Q: What does TASK give for H_i near the SiO2/Si0.5Ge0.5(001) interface, Si0.5Ge0.5 coherently strained to Si (on the a-SiO2 side, 1.1 Å from interface 2, bonds to Si: 2 at charge +1, 1 at charge -1) (remark: one site in one model; its rebonding leaves an atom further out short of a bond; its depth differs with its charge; the same calculation in HSE06 missed its lab check)?
A: The U_eff = E(q+1) + E(q−1) − 2E(q) at q = 0 is 0.21 eV.

Task: estimate the TASK result for interstitial B near the interface of amorphous Al2O3 on amorphous InGaZn4O7 (1.2 Å into the amorphous InGaZn4O7 from interface 1, bonded to 3 O at charge +3, bonded to 3 O at charge +1) (remark: one site in one model; includes a wider rearrangement of the stack; not converged with the cell's size; its depth differs with its charge; the same calculation in HSE06 missed its lab check).
Answer: U_eff = E(q+1) + E(q−1) − 2E(q) at q = +2 -2.68 eV

Task: estimate the r²SCAN result for an O-vacancy defect close to the Al2O3 (amorphous)/ZnO(11-20) heterointerface (interface 1, 3.8 Å into ZnO, 4×Zn coordination) (remark: one site in one model; the same calculation in HSE06 missed its lab check).
Answer: U_eff = E(q+1) + E(q−1) − 2E(q) at q = +1 -0.70 eV

Task: estimate the TASK result for an O vacancy near the interface of SiO2 on Ge(001) (5.3 Å into the amorphous SiO2 from interface 2, at a site bonded to 2 Si) (remark: one site in one model; the same calculation in HSE06 missed its lab check).
Answer: U_eff = E(q+1) + E(q−1) − 2E(q) at q = +1 -2.04 eV

Q: What does r²SCAN give for near-interfacial O_i defect in an a-HfO2/a-InGaZnO4 stack (depth 0.8 Å in a-HfO2 from interface 2, q = 0: 1 Hf, 1 In and 1 O neighbours, q = -2: 3 Hf and 1 In neighbours) (remark: one site in one model; not converged with the cell's size; the same calculation in HSE06 missed its lab check)?
A: The U_eff = E(q+1) + E(q−1) − 2E(q) at q = -1 is -0.06 eV.

Q: What does r²SCAN give for the C-site vacancy in the interface region of SiO2 on a 4H-SiC(1-100) substrate (4-fold Si-coordinated site in 4H-SiC, 2.0 Å away from interface 1) (remark: one site in one model; the defect moves or rebonds away from this site; the same calculation in HSE06 missed its lab check)?
A: The U_eff = E(q+1) + E(q−1) − 2E(q) at q = 0 is 0.75 eV.

Q: What does HSE give for Se on Si's site near the interface of pseudomorphic Si0.75Ge0.25 on Si(001) (d = 2.0 Å into Si from interface 1, 4 bonded Si neighbours) (remark: one site in one model; this method missed its lab check)?
A: The U_eff = E(q+1) + E(q−1) − 2E(q) at q = +1 is 0.36 eV.

Task: estimate the HISS result for As substituting for Ga near the interface of HfO2 on GaAs(110) (7.1 Å toward the GaAs interior from interface 2, at the lower (110) face of GaAs against HfO2, 4 As neighbour shell) (remark: one site in one model; the same calculation in HSE06 missed its lab check).
Answer: U_eff = E(q+1) + E(q−1) − 2E(q) at q = +1 0.40 eV, U_eff = E(q+1) + E(q−1) − 2E(q) at q = 0 0.82 eV and U_eff = E(q+1) + E(q−1) − 2E(q) at q = -1 -0.21 eV

Q: What does TASK give for near-interfacial O_i defect in an a-La2O3/a-SiO2 stack (3.2 Å from interface 1 in a-La2O3, coordinated by 4 La and 1 O in the +2 charge state and by 4 La in the -2 charge state) (remark: one site in one model; includes a wider rearrangement of the stack; the defect moves or rebonds away from this site; not converged with the cell's size; the same calculation in HSE06 missed its lab check)?
A: The U_eff = E(q+1) + E(q−1) − 2E(q) at q = +1 is -0.46 eV.

Q: What does r²SCAN give for near-interfacial O_i defect in an a-Al2O3/a-InGa3Zn2O8 stack (amorphous InGa3Zn2O8 layer, 0.2 Å away from interface 1, bonded to 1 oxygen when the charge is +2, and to 2 gallium and 2 zinc when it is -2) (remark: one site in one model; includes a wider rearrangement of the stack; the defect moves or rebonds away from this site; its depth differs with its charge; the same calculation in HSE06 missed its lab check)?
A: The U_eff = E(q+1) + E(q−1) − 2E(q) at q = 0 is -0.02 eV.

Task: estimate the HSE result for N on O's site in amorphous Ga-Zn oxide (Ga:Zn = 1:2) (mean over 3 sites with 4 Zn around the replaced O) (remark: a learned potential made the glass; not checked against measurements, and a related check on crystals missed; a single hole may be bound too weakly).
Answer: effective correlation energy U_eff 0.67 eV

Task: estimate the r²SCAN result for an O vacancy near the interface of amorphous La2O3 on amorphous HfO2 (2.3 Å into the amorphous La2O3 from interface 1, at a site bonded to 4 La) (remark: one site in one model; a lower electronic state wasn't relaxed; includes a wider rearrangement of the stack; a lower structure may be missing; the same calculation in HSE06 missed its lab check).
Answer: U_eff = E(q+1) + E(q−1) − 2E(q) at q = +1 -0.04 eV

Q: What does HISS give for a Si vacancy near the interface of SiO2 on Si0.75Ge0.25(001) strained to Si (0.9 Å into the Si0.75Ge0.25 from interface 1, at a site bonded to 2 O + 2 Si) (remark: one site in one model; the defect moves or rebonds away from this site; includes a wider rearrangement of the stack; its rebonding leaves an atom further out short of a bond; not converged with the cell's size; the same calculation in HSE06 missed its lab check)?
A: The U_eff = E(q+1) + E(q−1) − 2E(q) at q = -1 is 0.46 eV.

Task: estimate the TASK result for a Si vacancy near the interface of HfSiO4 on Si(001) (1.8 Å into the Si from interface 1, the upper (001) face of Si against HfSiO4, at a site bonded to 4 Si) (remark: one site in one model; a nearby site is lower; a lower state of another sort isn't counted; the defect moves or rebonds away from this site; includes a wider rearrangement of the stack; the same calculation in HSE06 missed its lab check).
Answer: U_eff = E(q+1) + E(q−1) − 2E(q) at q = +1 0.74 eV

Task: estimate the HISS result for O_i close to the Si(001)–SiO2 boundary (Δz = 0.4 Å into Si from interface 1, 2 Si bonded in the +2 state, 2 Si in the -2 state) (remark: one site in one model; includes a wider rearrangement of the stack; its rebonding leaves an atom further out short of a bond; the defect moves or rebonds away from this site; its depth differs with its charge; the same calculation in HSE06 missed its lab check).
Answer: U_eff = E(q+1) + E(q−1) − 2E(q) at q = 0 6.29 eV

Task: estimate the r²SCAN result for Ga vacancy near the pseudomorphic Al0.25Ga0.75N/GaN(0001) interface (depth 6.2 Å in GaN, interface 1 = Ga-polar (0001) GaN meeting Al0.25Ga0.75N, 4 N nearest neighbours) (remark: one site in one model; the defect moves or rebonds away from this site; a broken-symmetry spin state; the same calculation in HSE06 missed its lab check).
Answer: U_eff = E(q+1) + E(q−1) − 2E(q) at q = +2 -0.37 eV and U_eff = E(q+1) + E(q−1) − 2E(q) at q = +1 0.09 eV